First-principles data

1. RuAgF6 in P-31c, at p = 5 GPa: HSE06 calculated VBM–CBM gap 2.10 eV
2. Ti4WMn5 in P4/mmm: optPBE-vdW density of electronic states g(E) within roughly 0.2 eV on either side of the Fermi level 0.908 states/eV per atom, spin polarization P close to the Fermi level -21.60 %, max. atomic spin moment m_s 0.732 Bohr magnetons
3. RbTlIn2ICl3 in Pm: LDA (remark: doubtful: it includes the strain energy of another functional's geometry) E_f -1.10 eV/atom
4. Fe12GaGe3 in Imm2, collinear AFM, moments changing sign from one (010) plane to the next: r2SCAN net magnetic moment μ 0.01 μB per atom